1. corundum (Al2O3), aluminum-site manganese: hybrid DFT (HSE06) (remark: this method missed its lab check) highest stable charge 1 e, lowest stable charge -1 e
2. bare W(110), bis(2,4-dimethylpentadienyl)ruthenium adsorbed, 1.13 nm² cell, gas at 10 Pa: transition-state theory on r2SCAN+rVV10 (remark: crowded by its periodic images; the adsorbed molecule has a nearly broken bond) log10 of the equilibrium fractional coverage by the intact molecule, ignoring reactions (250 °C) 0.0
3. amorphous gallium zinc oxide with an atomic Ga:Zn ratio of 1:5, O atom (neighbours Zn at 1.96 Å (which has 4 O), Zn at 1.98 Å (4 O), Zn at 1.98 Å (4 O), Zn at 2.13 Å (4 O); 2.45 Å from the defect) with the most spin in its sphere at interstitial H (charge 0; as H on metal; nearest metals Zn at 1.7 Å, Zn at 1.7 Å, Ga at 2.9 Å, Zn at 3.0 Å and Zn at 3.1 Å): DFT (r2SCAN) (remark: a learned potential made the glass; the structure isn't a minimum in HSE06; this form is never the stable one in HSE06) isotropic ¹⁷O hyperfine coupling -38.0 MHz, principal ¹⁷O hyperfine value (smallest in size) -10.0 MHz, principal ¹⁷O hyperfine value (middle in size) -11.0 MHz, principal ¹⁷O hyperfine value (largest in size) -93.0 MHz
4. Al(OEt)3 adsorbed on α-cristobalite SiO2(101) with 4.9 single silanols per nm², associative (non-dissociative) adsorption at 0.61 nm⁻²: r2SCAN+rVV10 shortest bond from adsorbate Al to surface O 1.92 Å, shortest hydrogen bond (O-H···O, from the surface's H to the acceptor) 1.56 Å, largest change in Al-O bond length on adsorption 0.050 Å, largest change in C-O bond length on adsorption 0.018 Å
5. Ru substituting for Al at the Σ9 (221)[1-10] symmetric tilt grain boundary in CsCl-type RuAl, 0.80 nm² per antisite atom: RPBE (remark: not checked against measurements) Rice-Wang change in the work of separation per antisite atom (negative if embrittling) (antisite atom at its most stable site on either fracture surface) 0.18 eV
6. hexagonal Ru [#194], Ru-site Zn at the energy barrier top for 1/3[-12-10] shear on (10-10): DFT (r2SCAN) (remark: not checked against measurements) segregation energy (on the site nearest the fault plane, negative if bound) -0.374 eV, segregation energy (on the lowest site near the fault, negative if bound) -0.535 eV
7. CH3CCH2* → CH2CCH2* + H* on the Si-terminated NiSi2(111) surface: harmonic transition-state theory on r2SCAN+rVV10//rev-vdW-DF2 (remark: the same calculation in rev-vdW-DF2 missed its lab check on barriers) log10 of the forward rate constant in s⁻¹ (200 °C) 2.5, log10 of the forward rate constant in s⁻¹ (300 °C) 4.0, log10 of the forward rate constant in s⁻¹ (400 °C) 5.2, log10 of the backward rate constant in s⁻¹ (300 °C, per site at unit coverages) 3.4
8. F-atom loss on electron ionization of gaseous SiF2(OH) (products: SiF(OH)⁺ + F + 2 e⁻): B2GP-PLYP-D3(BJ)//ωB97X-D3(BJ) (remark: not checked against measurements) thermochemical threshold energy at 0 K 14.29 eV
9. monoclinic InGaZnO4 [#10], vacant gallium site adjacent to indium-site tungsten, Ga and Zn ordered in rows, charge +1, spin 1/2, on the In site with 6 O at a mean 2.19 Å, about C1 symmetry, nucleus: Ga with 5 O at 1.81 to 2.15 Å, 2.15 Å from the atom with the most spin: PBEsol on HSE06 geometries (remark: not fully relaxed) quadrupole coupling eQVzz/h of ⁶⁹Ga -14.1 MHz, net spin on the atom (in its Voronoi cell) -0.006 electrons
10. unsupported 10-cation-layer Hf0.5Zr0.5O2 (110) slab cleaved from the monoclinic P21/c phase, alternating Hf and Zr planes, bare surfaces: r2SCAN+rVV10 (remark: not checked against measurements) mean bond length in cation layer 7 (counted from the face with the higher vacuum level) 2.132 Å, mean bond length in cation layer 8 (counted from the face with the higher vacuum level) 2.126 Å, mean bond length in cation layer 9 (counted from the face with the higher vacuum level) 2.130 Å, mean bond length in cation layer 10 (counted from the face with the higher vacuum level) 2.072 Å
11. the reaction CH3C(CH2)NH2* → CH2C(CH2)NH2* + H* on Si-terminated CoSi2(111): optB88-vdW//rev-vdW-DF2 (remark: not checked against measurements) reaction energy (each species adsorbed separately) -0.07 eV
12. dissociative electron capture by gaseous TiF4(NH3) to give TiF3(NH3) + F⁻: r2SCAN-D4//ωB97X-D3(BJ) (remark: not checked against measurements) thermochemical threshold energy at 0 K 2.64 eV